DFT results

At the SG4 level, FeZrHf₂ (space group Cmc2₁) shows an average DOS within approximately ±0.4 eV of the Fermi level of 1.218 states/eV per atom.